Calculated properties

## Hf2GeSn (space group R3m)
DFT-r2SCAN results
volume: 22 Å3/atom

## orthorhombic GaAl₂B₃N₆ (space group Amm2, no. 38), at 4 GPa
PBE+D3(BJ) results
volume: 10 Å3/atom